Zr3O, (11-20) film, about 11 Å thick, with Hf for the outermost Zr; HSE06 hybrid DFT; calculated VBM–CBM gap 0.00 eV
Zr4AsSe3S2 (C2/m); HSE06 hybrid DFT; calculated VBM–CBM gap 0.00 eV